Calculated properties

* Ca$_{3}$VN$_{3}$ (Cmcm, orthorhombic), Co on the vanadium site (Co$_\text{V}$), 1 out of 4: DFT (r2SCAN) lattice constant a 8.497 Å, lattice constant b 10.30 Å, lattice constant c 5.019 Å, mean distance from the doped site to its 3 nearest neighbours 1.844 Å, change in volume per atom -0.876 %
* K2CaSnO4 (P2/m), neutral Ca-on-Sn antisite, 32-atom cell, from the pure elements: r²SCAN+D3(BJ) formation energy 1.43 eV
* CaFeTeO$_{6}$ (P312, trigonal), neutral Ca self-interstitial (Ca$_\text{i}$), 27-atom supercell, referenced to the pure elements: DFT (LDA) (remark: doubtful: it includes the strain energy of another functional's geometry) formation energy -3.11 eV
* Fe6Ga2B (P-62m): DFT (LDA) (remark: doubtful: it includes the strain energy of another functional's geometry) formation energy -0.19 eV/atom
* La2Zr2O7 (Fd-3m), Lu substituting for Zr, 1 in 8: r²SCAN+D3(BJ)-ATM calculated widest gap near the Fermi level 4.213 eV, calculated gap between filled and empty levels 0.000 eV
* TlFeBr$_{4}$(001) surface (Pnna, orthorhombic), slab thickness = 15.2 Å: DFT (r2SCAN) (remark: not the ground state) electron affinity 5.51 eV
* AgNb3O8 (Cm), S substituting for O (site 7 of 8), 1 in 24: DFT (r2SCAN) substitution energy 3.86 eV
* BeCd4S5 (I-4): DFT (r2SCAN) lattice constant a 8.929 Å, lattice constant c 5.695 Å
* CoPdNi(100) surface (C2/m, monoclinic), slab thickness = 5.3 Å: DFT-PBEsol density of states within about 0.2 eV of the Fermi level 1.140 states/eV per atom, spin polarisation near the Fermi level -69.30 %, largest spin moment on one atom 1.893 μB
* Rh$_{3}$Co$_{2}$Ru$_{2}$Ti (Pmm2, orthorhombic): DFT-PBEsol density 10.79 g/cm³, mean distance to the nearest neighbour 2.578 Å, lattice constant a 2.702 Å, lattice constant b 4.198 Å, lattice constant c 9.179 Å, mean distance from Co to its 12 nearest neighbours 2.617 Å
* TiS$_{3}$ (P2$_{1}$/m, monoclinic), La on the Ti site (LaTi), 1 out of 8: DFT-PBEsol net spin moment of the cell 0.964 μB, largest spin moment on one atom 0.104 μB
* NaRhS$_{2}$(11$\bar{2}$0) surface (P$\bar{3}$m1, trigonal), slab thickness = 10.8 Å: BEEF-vdW electron affinity 4.64 eV
* Fr2PdH6 (Fm-3m), (110) surface, 6.4 Å film: DFT-PBEsol surface energy 0.15 J/m2
* CdHg6SeTe6 (Imm2): r²SCAN-L (remark: doubtful: it includes the strain energy of another functional's geometry) formation energy -0.19 eV/atom
* K$_{2}$Zn$_{3}$O$_{4}$ (C2/c, monoclinic): hybrid DFT (HSE06) calculated widest gap near the Fermi level 3.122 eV, calculated gap between filled and empty levels 3.122 eV
* NaIO$_{3}$(100) surface (Pnma, orthorhombic), slab thickness = 9.6 Å: hybrid DFT (HSE06) surface energy 0.28 J/m2
* ZrPtSi$_{2}$ (Cmcm, orthorhombic), Ga on the Si site (GaSi) (3-fold site), 1 out of 36: hybrid DFT (HSE06) (remark: doubtful) substitution energy 0.50 eV
* Y$_{2}$ScN$_{3}$(11$\bar{2}$0) surface (P$\bar{3}$m1, trigonal), slab thickness = 10.0 Å: DFT (LDA) ionization potential 3.36 eV
* La$_{4}$O (R$\bar{3}$m, rhombohedral), Lu on the La site (LuLa) (12-fold site), 1 out of 28: SOGGA density of states within about 0.4 eV of the Fermi level 1.029 states/eV per atom
* NbSe5 (Cmcm), sheet, 3 layers: DFT (LDA) density of states within about 0.2 eV of the Fermi level 0.348 states/eV per atom
* Al$_{5}$NP$_{3}$As(010) surface (Imm2, orthorhombic), slab thickness = 7.5 Å: HSE12 calculated band gap 2.02 eV
* U$_{4}$Pd$_{3}$PtAu$_{16}$ (P$\bar{4}$3m, cubic): DFT (r2SCAN) density of states within about 0.4 eV of the Fermi level 0.690 states/eV per atom, spin polarisation near the Fermi level 37.50 %, largest spin moment on one atom 2.569 μB
* CdSn$_{3}$Te$_{4}$(110) surface (P4/mmm, tetragonal), slab thickness = 12.4 Å: DFT (r2SCAN) surface energy 0.18 J/m2
* InGa$_{3}$AlSb$_{5}$ (P1, triclinic), neutral Sb-site vacancy (VSb) (next to 2 Ga and 2 In), 30-atom supercell, referenced to the pure elements: DFT-PBEsol (remark: doubtful) formation energy 2.13 eV